DFT results

B2 O3 in No. 44; r2SCAN; K0: 156 GPa [expt.: B2 O3 (amorphous): bulk modulus 13 GPa (adiabatic)]
Ir1 Te1 Y1 in No. 216; r2SCAN+rVV10; K0: 119 GPa